DFT results

compound, symmetry, theory, result
ordered VW₀.₅Mo₀.₅, "Fm-3m, cubic", "r²SCAN, at 300 K with vibrations", phonon-corrected volume V at 300 K from the r2SCAN meta-GGA 14.44 Å^3/atom
rhombohedral Ni₇Pr₂, -, DFT-r2SCAN, formation energy per atom -0.2 eV/atom